## Sr2Pd4AgGe3 [P-4m2, no. 115]
r²SCAN results
palladium 4d occupation number per atom: 9.4
mean energy of the filled palladium 4d states measured from the Fermi level: -3.31 eV
silver 4d occupation number per atom: 9.9
mean energy of the filled silver 4d states measured from the Fermi level: -4.86 eV
germanium 4s occupation number per atom: 1.6
mean energy of the filled germanium 4s states measured from the Fermi level: -8.74 eV